Computed values

Ti13Re3Pt16N6 [Pm-3m, cubic], without spin polarization / r2SCAN / ρ_calc 14.23 g/cm3 / atomisation energy per atom 6.42 eV atom⁻¹ / DOS at the Fermi level 0.737 per eV per atom
LiZn5V5O17(SO4) [P1] / r2SCANh / calculated direct band gap 3.75 eV / decomposition energy (negative if stable) 26 meV per atom
BaCa9Ir20 [R-3m, rhombohedral] / r2SCAN / bulk elastic modulus 177 GPa
ZnSiO3 [Cmme, orthorhombic] / HSE06 / ΔEf -2.37 eV atom⁻¹ [experiment: ZnSiO3 (phase not stated): formation enthalpy -1262 kJ/mol]
Ca2Ni3O8 [C2/m, monoclinic] / r2SCAN+U+rVV10 / ⟨γ⟩_Wulff 1.46 J m⁻² / fraction of the Wulff shape covered by the predominant {hkl} family 39 % / flatness of the equilibrium crystal shape 1.04 / crystal elongation from the Wulff construction 1.21 / sphericity of the equilibrium crystal shape 0.92 / 5 nm particle formation energy -1.451 eV atom⁻¹
ThRuZnH2 [P63/mmc], (10-12) surface / PBEsol / WF 3.90 eV
ZrP [Fm-3m, cubic] / r2SCAN / ΔEf -1.51 eV atom⁻¹
La3Ga2Se7(101) slab [P21, monoclinic], slab: large / the study of adsorption in HSE06 (starting from r2SCAN+rVV10's structures) / CO adsorption energy (HSE06) -0.38 eV
CoNi2 [Immm, orthorhombic], H interstitial / r2SCAN / change in total cell magnetisation on addition of one hydrogen atom -0.23 μB / net magnetic moment reduction caused by one added H atom 0.23 μB
GaAl2C [P63/mmc, hexagonal], dilute O impurity / r2SCAN / solution energy of O on the C site -5.23 eV / solution energy of O on the C site at saturation 0.29 eV / ΔV per O-for-C substitution -5.7 Å^3
Hf2Ta4Rh7Sb6As [P1], (010) surface / r2SCAN (remark: may be polar) / surface energy per unit area 1.68 J m⁻²
HfZrO4(114) slab [I41/a, tetragonal] / r2SCAN / surface energy per unit area 1.27 J m⁻²
La3SmNi4 [P3m1, trigonal] / r2SCAN (remark: 4f moments left out) / maximum local magnetic moment 0.15 μB / volume magnetization μ0M 0.00 T / absolute spin polarisation at the Fermi level 2 % / energy gain of the FM state over the most stable alternative spin configuration 4 meV per magnetic atom
ZrPt8Be4 [I4/mmm] / r2SCAN / ρ_calc 15.69 g/cm3 / atomisation energy per atom 5.77 eV atom⁻¹ / DOS at the Fermi level 0.346 per eV per atom
Rh2W3O12 [Pbcn, orthorhombic] / r2SCAN+U / total magnetic moment per atom 0.00 μB per atom
Sn5Te6 [C2/m, monoclinic] / r2SCAN / V/N 33.0 Å3/atom
ZnAlCrS4 [P4122, tetragonal] / r2SCAN / maximum local magnetic moment 2.74 μB / volume magnetization μ0M 0.00 T / energy gain of the FM state over the most stable alternative spin configuration -7 meV per magnetic atom
Ca4Pt7Ga6 [Im-3m] / r2SCAN / V/N 17.9 Å3/atom
Ca3MoO6 [R-3] / HSE06 / calculated energy gap 4.03 eV
Zr2Ge2As(001) slab [Amm2, orthorhombic] / r2SCAN / surface energy per unit area 0.67 J m⁻²
Ni2FeS3 [Imm2, orthorhombic] / r2SCAN / ΔEf -0.47 eV atom⁻¹
Y6GeTe5 [P-3m1, trigonal] / r2SCAN+D4 / V/N 28.5 Å3/atom
Sc5ZrN4(0001) slab [P-3m1, trigonal] / r2SCAN+rVV10 / surface energy per unit area 1.97 J m⁻²
CdPd7BrF15 [R3, rhombohedral] / r2SCAN0 / maximum local magnetic moment 1.52 μB / volume magnetization μ0M 0.07 T / energy gain of the FM state over the most stable alternative spin configuration -35.8 meV per magnetic atom